Computed values

## orthorhombic Sr2ZrTiO6 (Amm2)
DFT-PBE results
energy relative to the P4/mmm structure: -0.23 meV/atom

## orthorhombic NiCu (Cmmm)
DFT-r2SCAN results
remark: doubtful: it includes the strain energy of another functional's geometry
energy relative to the P4/mmm structure: 13.37 meV/atom

## tetragonal Ba2ZrTiO6 (P4mm)
PBEsol+U results
remark: doubtful: it includes the strain energy of another functional's geometry
energy relative to the P4/mmm structure: 0.89 meV/atom